First-principles data

According to r2SCAN meta-GGA, Hf3Fe2CuSn3 [P-62m] has a B_0 of 124 GPa.
At the r2SCAN+rVV10 level, PtInS4 [P-1] shows a total magnetic moment per atom of 0.0 μB per atom.
According to r2SCAN+rVV10, SnMo3SiN5 [P-31m] has a total magnetic moment per atom of 0.0 μB per atom.
According to HSE06 hybrid DFT, TiGeMoO6 [P-42_1m] has a total magnetic moment per atom of 0.0 μB per atom.
At the r2SCAN meta-GGA level, NiAlGe2 [Cmmm] shows a V/N of 17 Å^3/atom.
According to r2SCAN+rVV10, Cu5InSe4 [P1] has a formation energy from the elements of -0.3 eV/atom.
According to r2SCAN+U, Mn2F5 [Cmmm] has a largest atomic magnetic moment of 3.77 μB, a magnetisation μ_0M of 0.00 T, an unsigned degree of spin polarisation at E_F of 0.00 % and a FM stabilisation energy against the most favourable competing order of -4 meV per magnetic atom.
At the r2SCAN meta-GGA level, RaRhCuH6 [Pbcm] shows a lowest Γ-point optical vibrational wavenumber of 43 cm⁻¹ and an ω_max(Γ) without LO-TO splitting of 1969 cm⁻¹.
At the r2SCAN meta-GGA level, a (101)-oriented NbMoAs2 surface [P2_1/m] shows a γ_surf of 1.2 J/m².
At the r2SCAN meta-GGA level, a (0001)-oriented La3ScO6 surface [R-3] (remark: perhaps lowered by a distortion) shows a γ_surf of 1.0 J/m².
At the r2SCAN+rVV10 level, ZnTiSb2O6 [P2/c] shows a formation energy from the elements of -2.0 eV/atom.
At the r2SCAN+rVV10 level, Mn3SiSe5 [P-1] shows a V/N of 22 Å^3/atom.